{"compound": "HfNb2V6", "space_group": "P-3m1", "system": "spin polarisation off", "method": "PBE", "enthalpy of formation [eV per atom]": -0.02}
{"compound": "LiMgMn2S4", "space_group": "Pmn21", "method": "r2SCAN", "enthalpy of formation [eV per atom]": -1.19}
{"compound": "Sr4HgCdSn2", "space_group": "P4/mmm", "method": "r2SCAN", "enthalpy of formation [eV per atom]": -0.68}
{"compound": "Li3TaS4", "space_group": "P-43m", "method": "PBE", "enthalpy of formation [eV per atom]": -1.20}
{"compound": "Ca2ScInSe4", "space_group": "Cmmm", "method": "r2SCAN+rVV10", "enthalpy of formation [eV per atom]": -1.82}
{"compound": "Al3BC3", "space_group": "P63/m", "method": "r2SCAN", "enthalpy of formation [eV per atom]": 0.01}
{"compound": "Fe2O2BrF", "space_group": "P21/m", "method": "r2SCAN+rVV10", "enthalpy of formation [eV per atom]": -1.65}
{"compound": "TlPO4", "space_group": "Cmcm", "method": "r2SCAN", "enthalpy of formation [eV per atom]": -1.76}
{"compound": "NaLa2TaO6", "space_group": "R3", "method": "r2SCAN+rVV10", "enthalpy of formation [eV per atom]": -3.36}
{"compound": "Lu3O4Cl", "space_group": "Cm", "method": "r2SCAN", "enthalpy of formation [eV per atom]": -3.60}
{"compound": "ErNi2B2", "space_group": "C2/c", "system": "spin polarisation off", "method": "PBE", "enthalpy of formation [eV per atom]": -0.57}
{"compound": "BaH2BO3(OH)", "space_group": "P21", "method": "r2SCAN+rVV10", "enthalpy of formation [eV per atom]": -2.06}
{"compound": "TaTl3Po4", "space_group": "I-43m", "method": "r2SCAN+rVV10", "enthalpy of formation [eV per atom]": -0.15}
{"compound": "Li3CrH5", "space_group": "P4/mbm", "method": "r2SCAN", "enthalpy of formation [eV per atom]": -0.26}
{"compound": "EuMgSi", "space_group": "Pnma", "method": "PBE", "enthalpy of formation [eV per atom]": -0.48}
{"compound": "CuMn2Cl6", "space_group": "C2/m", "method": "r2SCAN+U", "enthalpy of formation [eV per atom]": -1.27}